First-principles data

the reaction Rh(CH2CHCH2)3* + H* → Rh(CH2CHCH2)2* + CH3CHCH2* on Rh(211) precovered with 11.2 H per nm², 1.78 nm² cell by harmonic transition-state theory on RPBE//rev-vdW-DF2 (remark: a lower path, on which other bonds change too, may exist; the barrier may be too low, as DFT didn't follow the whole path; may be too fast, as any rise to the separated fragments isn't counted) => log10 of the forward reaction rate per site in s⁻¹ at unit coverages and 200 °C 6.8, log10 of the forward reaction rate per site in s⁻¹ at unit coverages and 300 °C 8.1, log10 of the forward reaction rate per site in s⁻¹ at unit coverages and 400 °C 9.1
Mo(N(CH$_{3}$)$_{2}$)4* → Mo(CH$_{3}$NCH$_{2}$)(N(CH$_{3}$)$_{2}$)3* + H* on Zn-precovered Mo(110) (14.3 Zn/nm²), cell cross-section 1.75 nm^2 by harmonic transition-state theory on r2SCAN+rVV10//rev-vdW-DF2 (remark: the same calculation in rev-vdW-DF2 missed its lab check on clean surfaces' barriers; the barrier may be too high, as the path starts above the reactants' lowest state; may be too fast, as any rise to the separated fragments isn't counted) => log10 of the rate constant of the forward reaction in s⁻¹ at 200 °C 0.3, log10 of the rate constant of the forward reaction in s⁻¹ at 300 °C 2.0, log10 of the rate constant of the forward reaction in s⁻¹ at 400 °C 3.2, log10 of the probability of reaction per surface impingement from the gas at 300 °C -6.5
the reaction C2H5* → C2H4* + H* on Al/Ru-terminated RuAl(110) by harmonic transition-state theory on rev-vdW-DF2 (remark: this method missed its lab check on barriers) => log10 of the rate constant of the forward reaction in s⁻¹ at 200 °C 12.8, log10 of the rate constant of the forward reaction in s⁻¹ at 300 °C 12.9, log10 of the rate constant of the forward reaction in s⁻¹ at 400 °C 12.9, log10 of the reverse rate coefficient in s⁻¹ per surface site at 300 °C, for unit coverages of the reacting species 7.9
HCOOH* dissociation to COOH* + H* on C$_{2}$H$_{5}$/Ru(0001) with 4.9 C$_{2}$H$_{5}$ species/nm², cell cross-section 1.02 nm^2 by harmonic transition-state theory on r2SCAN+rVV10//rev-vdW-DF2 (remark: the same calculation in rev-vdW-DF2 missed its lab check on clean surfaces' barriers; the layer has a lower arrangement that the search missed; the search may have missed a lower arrangement of the layer; the barrier may be far too high, as the top wasn't joined to the reactant; no saddle, as the path falls straight to the products) => log10 of the rate constant of the forward reaction in s⁻¹ at 200 °C 11.6, log10 of the rate constant of the forward reaction in s⁻¹ at 300 °C 11.8, log10 of the rate constant of the forward reaction in s⁻¹ at 400 °C 11.9, log10 of the reverse rate coefficient in s⁻¹ per surface site at 300 °C, for unit coverages of the reacting species 3.9